Formula; Space group; Case; Method; Remark; ³⁵Cl isotropic HFCC [MHz]; Axial part b of the chlorine-35 hyperfine interaction (where A∥ = a + 2b) [MHz]
4H-SiC; P6_3mc, #186; Cl incorporated on the C sublattice (Cl(C)), 4H polytype, charge 0, spin 1/2, on the hexagonal site of C, about Cs symmetry, nucleus: Cl with 3 Si at 2.20 to 2.51 Å, part of the defect, 2.51 Å from the atom with the most spin; r²SCAN on HSE06 geometries; "the isotropic part lacks core polarization; in a test radical the isotropic part was over 25% off the all-electron value"; 40.4; 2.09